Calculations on C on O's site with added H near the interface of amorphous SiO2 on amorphous InGaZnO4 (model 2) (1.9 Å into the amorphous InGaZnO4 from interface 1) with HSE06 (remark: one site in one model; a metastable level; the glass itself may hold the carrier; includes a wider rearrangement of the stack; an unsure charge correction; its depth differs with its charge; this method missed its lab check) yield a +4/+3 CTL referenced to the VBM of amorphous InGaZnO4 of 1.93 eV.